At the HSE06 on r²SCAN geometries level, an O atom (neighbours Zn at 1.95 Å (which has 4 O), In at 2.09 Å (5 O), In at 2.09 Å (3 O); 3.78 Å from the defect) at an O vacancy holding one H (charge 0; as H on metal; the missing O was bonded to 2 In and 1 Ga; nearest metals Ga at 1.7 Å, In at 1.9 Å, Ga at 3.3 Å, In at 3.4 Å and Zn at 3.7 Å) in amorphous InGaZnO4 of low density (4.75 g/cm³) (remark: a learned potential made the glass; this form is never the stable one in HSE06) shows a l = 0 component of the spin population in the atom's PAW augmentation sphere of 0.010 electrons and an atomic p spin population (PAW sphere) of 0.053 electrons.